Calculated properties

GeBi3SbTe7 (P3m1)
functional: rVV10
electron effective mass: 0.11 m_e

ZrTiO₄ (R-3m, rhombohedral)
functional: r2SCAN
remark: doubtful
electron effective mass: 2.19 m_e

HgCdI₄ (P-4m2, tetragonal)
functional: LDA
electron effective mass: 0.19 m_e

SnSi4C5 (P3m1)
functional: PBE
electron effective mass: 0.33 m_e

GaIn2BP4 (Pm), +3% shear strain between [010] and [001]
functional: PBE
remark: doubtful: the gap is so narrow that the bands may be inverted
electron effective mass: 0.16 m_e

SnSiO₄ (I4₁md, tetragonal)
functional: TPSS
electron effective mass: 0.29 m_e

Ca₃SeTe₂ (P-6m2, hexagonal)
functional: PBEsol
electron effective mass: 0.46 m_e

Y₂O₂Se (P-3m1, trigonal), +2% [0001] uniaxial strain
functional: LAK
electron effective mass: 0.67 m_e